[r²SCAN] Y2BeB3 (P6/mmm): B-p PDOS at E_F = 0.086 per eV per atom of any kind
[r²SCAN] Y3BeB5 (P-62m): B-p PDOS at E_F = 0.123 per eV per atom of any kind
[r²SCAN] Ti2ReB2 (P4/mbm): B-p PDOS at E_F = 0.034 per eV per atom of any kind